Simulation summary

Within r2SCAN meta-GGA, double perovskite Ba2LuIrO6(100) (top layer O, then 2 Ba and, on the other side, top layer LuIrO4, then O) is found to have a surface energy averaged over both terminations of 1.23 J m⁻² and a half the trace of the mean surface stress tensor (tensile positive) of 1.3 N/m. Within r2SCAN meta-GGA, Sr2MgGa7(001) [P-4m2, tetragonal] (top layer Sr, then Ga and, on the other side, top layer Ga, then MgGa) is found to have a surface energy averaged over both terminations of 1.07 J m⁻² and a half the trace of the mean surface stress tensor (tensile positive) of 0.1 N/m. ZnSnBi2(101) [I-42d, tetragonal] (top layer half a plane of Zn, then Bi) was studied in r2SCAN+rVV10, where its surface energy averaged over both terminations equals 0.56 J m⁻² and its half the trace of the mean surface stress tensor (tensile positive) equals 0.6 N/m. Within r2SCAN meta-GGA, YRu2Zn20(111) [Fd-3m, cubic] (top layer 3 Zn, then RuZn3 and, on the other side, top layer Y, then 3 Zn) is found to have a surface energy averaged over both terminations of 1.37 J m⁻² and a half the trace of the mean surface stress tensor (tensile positive) of 1.0 N/m. Mn2FeGe3(010) [Cmmm, orthorhombic] (top layer Ge, then 2 Mn and, on the other side, top layer FeGe, then Ge) was studied in r2SCAN meta-GGA, where its surface energy averaged over both terminations equals 1.43 J m⁻² and its half the trace of the mean surface stress tensor (tensile positive) equals 0.0 N/m. Hg2GeSiAs4(101) [I-4, tetragonal] (top layer Hg, then As and Ge and, on the other side, top layer As, then Hg) was studied in r2SCAN+rVV10, where its surface energy averaged over both terminations equals 0.71 J m⁻² and its half the trace of the mean surface stress tensor (tensile positive) equals 1.2 N/m. Within r2SCAN meta-GGA, the (111) surface of AlMo4S8 [F-43m] (ending in Mo over 3 S and, on the other side, ending in Al over S) is found to have a surface energy averaged over both terminations of 0.89 J m⁻² and a half the trace of the mean surface stress tensor (tensile positive) of 0.0 N/m. Within r2SCAN meta-GGA, EuRu2Si2(101) [I4/mmm, tetragonal] (top layer Eu, then Ru and, on the other side, top layer Ru, then Si) is found to have a surface energy averaged over both terminations of 2.13 J m⁻² and a half the trace of the mean surface stress tensor (tensile positive) of 1.6 N/m. MgZnMnF6(10-11) [P-31c, trigonal] (top layer F, then Zn and F and, on the other side, top layer F, then F, Mn and Zn) was studied in r2SCAN+U, where its surface energy averaged over both terminations equals 0.71 J m⁻², its occupied surface-state energy relative to the VBM equals 0.33 eV and its half the trace of the mean surface stress tensor (tensile positive) equals 0.1 N/m. Ba5Sb2OSe(001) [P4/mmm, tetragonal] (top layer BaSe, then Ba and, on the other side, top layer Ba, then Sb) was studied in r2SCAN+rVV10, where its surface energy averaged over both terminations equals 0.44 J m⁻² and its half the trace of the mean surface stress tensor (tensile positive) equals 0.9 N/m. YPt2Si2(001) [P4/nmm, tetragonal] (top layer Pt, then 2 Si and, on the other side, top layer Y, then Si) was studied in r2SCAN meta-GGA, where its surface energy averaged over both terminations equals 1.91 J m⁻² and its half the trace of the mean surface stress tensor (tensile positive) equals 1.5 N/m. The (001) surface of Fe7Co [Immm] (ending in 2 Fe over FeCo and, on the other side, ending in 2 Fe over 2 Fe and FeCo) was studied in r2SCAN meta-GGA, where its surface energy averaged over both terminations equals 2.57 J m⁻² and its half the trace of the mean surface stress tensor (tensile positive) equals 1.9 N/m. Within r2SCAN meta-GGA, MgAg2In(111) [Fm-3m, cubic] (top layer In, then Ag and, on the other side, top layer Ag, then Mg) is found to have a surface energy averaged over both terminations of 1.04 J m⁻² and a half the trace of the mean surface stress tensor (tensile positive) of 0.9 N/m. Within r2SCAN meta-GGA, Rh3PtGe4(001) [Pm, monoclinic] (top layer Ge, then Rh and, on the other side, top layer Ge, then Rh, Rh, Ge, Ge and Pt) is found to have a surface energy averaged over both terminations of 1.68 J m⁻² and a half the trace of the mean surface stress tensor (tensile positive) of -0.4 N/m. Within r2SCAN meta-GGA, Ba7CaIr2O12(10-11) [R32, rhombohedral] (top layer Ba, then O and, on the other side, top layer O, then 2 Ba) (remark: The ionisation energy lies outside the usual range, so it may be wrong) is found to have a surface energy averaged over both terminations of 0.85 J m⁻² and a half the trace of the mean surface stress tensor (tensile positive) of 0.7 N/m. Within r2SCAN meta-GGA, the (100) surface of Zr6Ru7Al16 [Fm-3m] (ending in 4 Al over 4 Al and Zr and, on the other side, ending in Zr4Ru3 over 4 Al) is found to have a surface energy averaged over both terminations of 2.10 J m⁻² and a half the trace of the mean surface stress tensor (tensile positive) of 1.8 N/m. The (01-12) surface of SrCa3Mg8 [R3m] (ending in 6 Mg over SrCa and, on the other side, ending in 2 Ca over 2 Mg) was studied in r2SCAN meta-GGA, where its surface energy averaged over both terminations equals 0.74 J m⁻² and its half the trace of the mean surface stress tensor (tensile positive) equals 0.2 N/m. L12 ScPd3(110) (top layer 2 Pd, then ScPd and, on the other side, top layer ScPd, then 2 Pd) was studied in r2SCAN meta-GGA, where its surface energy averaged over both terminations equals 1.81 J m⁻² and its half the trace of the mean surface stress tensor (tensile positive) equals 0.9 N/m. Mg8Ga(100) [I4/mmm, tetragonal] (top layer Mg2Ga, then 2 Mg and, on the other side, top layer 2 Mg, then Mg) was studied in r2SCAN meta-GGA, where its surface energy averaged over both terminations equals 0.79 J m⁻² and its half the trace of the mean surface stress tensor (tensile positive) equals 0.8 N/m. Within r2SCAN meta-GGA, the (001) surface of Zn2SnGeP4 [I-4] (ending in half a plane of P over ZnGe and, on the other side, ending in half a plane of P over ZnSn) is found to have a surface energy averaged over both terminations of 0.92 J m⁻², a depth of empty surface states below the conduction band minimum of 0.57 eV and a half the trace of the mean surface stress tensor (tensile positive) of 1.1 N/m. TiGeO4(101) [I-4m2, tetragonal] (top layer O, then Ti and, on the other side, top layer O, then Ge) was studied in r2SCAN meta-GGA, where its surface energy averaged over both terminations equals 0.88 J m⁻², its occupied surface-state energy relative to the VBM equals 0.15 eV and its half the trace of the mean surface stress tensor (tensile positive) equals 0.2 N/m. The (10-11) surface of Zr3Ru4Sb [R-3m] (ending in Sb over Ru and, on the other side, ending in Ru over Zr, Ru, Zr, Ru and Zr) was studied in r2SCAN meta-GGA, where its surface energy averaged over both terminations equals 1.93 J m⁻² and its half the trace of the mean surface stress tensor (tensile positive) equals 2.5 N/m. BeCdSn2As4(110) [I-42m, tetragonal] (top layer half a plane of As, then 2 Sn and, on the other side, top layer half a plane of As, then BeCdAs2) was studied in r2SCAN+rVV10, where its surface energy averaged over both terminations equals 0.98 J m⁻² and its half the trace of the mean surface stress tensor (tensile positive) equals 0.8 N/m. LiSmGe(10-10) [P-62m, hexagonal] (top layer Ge, then Sm and, on the other side, top layer Li, then LiSmGe) was studied in r2SCAN meta-GGA, where its surface energy averaged over both terminations equals 1.28 J m⁻² and its half the trace of the mean surface stress tensor (tensile positive) equals 0.4 N/m.